Computed values

formula & symmetry & functional & hydrostatic bulk modulus [GPa] \\
\hline
orthorhombic La6SiN4 & Cmcm, no. 63 & r2SCAN & 86.7 \\